First-principles data

| Formula | System | Functional | Shortest nonbonded distance from adsorbate Ga to surface H [Å] |
|---|---|---|---|
| GaMe3 adsorbed on 4H-SiC(0001), with one H on each top Si atom | associative (non-dissociative) adsorption at 1.02 nm⁻² | r2SCAN+rVV10 | 2.48 |